DFT results

| Compound | Space group | System | Functional | Remark | Formation energy [eV] |
|---|---|---|---|---|---|
| CeCo3B2 | No. 191 | neutral V_Co defect, 36-atom supercell, elemental reference states | r²SCAN | - | 2.45 |
| ZrTa2 | No. 227 | neutral Ta_Zr defect, 24-atom host supercell, Zr-rich regime | r²SCAN | - | -0.01 |
| LiTaCoAl | No. 216 | neutral Li_Ta defect, 32-atom supercell, elemental reference states | r²SCAN | - | 2.04 |
| zinc titanium nitride | No. 122 | neutral Zn_N defect, 40-atom supercell, elemental reference states | MACE-MPA-0+D3(BJ) (machine-learned potential) | - | 3.87 |
| LaRh6Si3Sb | No. 187 | neutral V_Rh defect (4-fold site), 33-atom supercell, elemental reference states | HSE06 | doubtful: it includes the strain energy of another functional's geometry | 1.58 |
| In3AlAs2Sb2 | No. 1 | neutral V_Sb defect (next to 1 Al and 3 In), 32-atom supercell, elemental reference states | r²SCAN | - | 2.53 |
| CuGaSi2O6 | R3 | neutral Ga-on-Si antisite (site 2 of 2), 40-atom cell, from the pure elements | HSE06 | doubtful: it includes the strain energy of another functional's geometry | 2.86 |
| Mo6IrCu | No. 200 | neutral V_Mo defect, 32-atom supercell, elemental reference states | PET-OMat-S (machine-learned potential) | - | 2.58 |
| Sn8Ge2S9Se | P1 | neutral Sn vacancy (site 5 of 8), 40-atom cell, from the pure elements | HSE06 | doubtful: it includes the strain energy of another functional's geometry | -0.01 |
| MgPt3O8 | No. 166 | neutral Cu_i defect, 48-atom supercell, elemental reference states | SevenNet-l3i5+D3(BJ) (machine-learned potential) | - | -1.17 |
| Ba2ZnNAs | No. 11 | neutral As_i defect, 30-atom supercell, elemental reference states | vdW-DF3-opt1 | doubtful: it includes the strain energy of another functional's geometry | 1.39 |
| Ir4Ga3Al | P4/mmm | neutral Al-on-Ga antisite (site 1 of 2), 32-atom cell, from the pure elements | r²SCAN | - | -1.13 |
| La2Ir3ZnGe4 | C222 | neutral Ir vacancy (5-fold site), 30-atom cell, from the pure elements | GGA-PBEsol | - | 1.34 |
| In2GaAl3N6 | No. 6 | neutral V_In defect (site 2 of 2), 24-atom supercell, elemental reference states | HSE06 | doubtful: it includes the strain energy of another functional's geometry | 5.92 |
| In3GaTe4 | No. 65 | neutral V_In defect (site 1 of 2), 32-atom supercell, elemental reference states | r²SCAN+SOC | doubtful: it includes the strain energy of another functional's geometry | 0.25 |
| In6P2As3Sb | No. 5 | neutral V_As defect (site 2 of 3), 36-atom supercell, elemental reference states | r²SCAN | - | 2.81 |